First-principles data

* kesterite SnZnCu₂S₄, under uniaxial strain of -2.4% in the [110] direction: SG4 calculated smallest direct gap 0.180 eV
* Mn₃HgSe₃Te (P3m1), opposite spins on successive (112̄0) layers: DFT-LDA net magnetic moment 0.00 μB per atom
* CdSnSe₂ (P3m1), using the PbCdSe₂ cell parameters: DFT (PBEsol) hole mass (harmonic mean over directions) 0.742 m_e
* GaKSiS₄ (I4̄): r2SCAN meta-GGA (remark: doubtful) mean electron effective mass 1.63 electron masses